Cd2Cs2SeS2 (space group C2/m, monoclinic) by r2SCAN+rVV10 → first-neighbor distance r(Cd–S) 2.58 Å, first-neighbor distance r(Cd–Se) 2.58 Å, first-neighbor distance r(Cs–Se) 3.48 Å
La6Ge2VS14 (space group P3, trigonal) by DFT-r2SCAN → first-neighbor distance r(Ge–S) 2.18 Å, first-neighbor distance r(V–S) 2.57 Å, first-neighbor distance r(La–S) 2.85 Å
Cs2Sr3Br8 (space group C2/m) by r2SCAN+rVV10 → first-neighbor distance r(Sr–Br) 3.01 Å, first-neighbor distance r(Cs–Br) 3.53 Å
Rb2Hg2CrBr4 (space group I4/mmm) by r2SCAN+rVV10 → first-neighbor distance r(Cr–Br) 2.53 Å, first-neighbor distance r(Hg–Cr) 2.87 Å, first-neighbor distance r(Rb–Br) 3.58 Å
Ga2NiSr (space group Cmcm, orthorhombic) by DFT-r2SCAN → first-neighbor distance r(Ni–Ga) 2.45 Å, first-neighbor distance r(Sr–Ni) 3.03 Å
SrPd4Au2 (space group I4/mmm) by DFT-r2SCAN → shortest Au–Au distance 2.71 Å, shortest Pd–Pd distance 2.73 Å, first-neighbor distance r(Sr–Pd) 2.94 Å
PbCs2GeO4 (space group Pmmn, orthorhombic) by DFT-r2SCAN → first-neighbor distance r(Ge–O) 1.75 Å, first-neighbor distance r(Pb–O) 2.19 Å, first-neighbor distance r(Cs–O) 3.09 Å
Ti6C3O2 (space group C2/m, monoclinic) by DFT-r2SCAN → first-neighbor distance r(Ti–C) 2.04 Å, first-neighbor distance r(Ti–O) 2.16 Å